monoclinic hafnia in P2_1/c, point defect B_{i}, charge +2, spin 1/2, about C1 symmetry, nucleus: Hf with 7 O at 2.05 to 2.27 Å, 2.91 Å from the atom with the most spin | hybrid DFT (HSE06) (remark: this charge is never the stable one; the isotropic part lacks core polarization) | smallest-magnitude principal value of the ¹⁷⁷Hf hyperfine tensor: 14.9 MHz | hafnium-177 hyperfine interaction tensor eigenvalue with the middle absolute value: 16.5 MHz | largest-magnitude principal value of the ¹⁷⁷Hf hyperfine tensor: 33.0 MHz